Computed values

Task: estimate the HSE06 + SOC result for the Ga₀.₈₇₅Al₀.₁₂₅As–In₀.₁₂₅Al₀.₈₇₅P₀.₇₅Sb₀.₂₅ heterointerface, pseudomorphic on GaAs(001).
Answer: CBM of In0.125Al0.875P0.75Sb0.25 relative to Ga0.875Al0.125As -0.128 eV, VBM of Ga0.875Al0.125As relative to In0.125Al0.875P0.75Sb0.25 0.151 eV, calculated energy gap of Ga0.875Al0.125As 1.44 eV and calculated energy gap of In₀.₁₂₅Al₀.₈₇₅P₀.₇₅Sb₀.₂₅ 1.46 eV

Q: What does a dielectric-dependent hybrid + SOC give for the β-Ga₁.₂₅Al₀.₇₅O₃–β-Ga₂O₃ heterointerface, pseudomorphic on β-Ga₂O₃(001)?
A: The CBM of β-Ga2O3 relative to β-Ga1.25Al0.75O3 is -0.633 eV, the calculated energy gap of β-Ga1.25Al0.75O3 is 5.71 eV and the calculated energy gap of β-Ga₂O₃ is 5.04 eV.